DFT results

Calculations on the CrN3Ti2(010) surface in Immm (8.4 Å thin film) with PW91 yield a net spin moment of 0.40 μ_B/atom.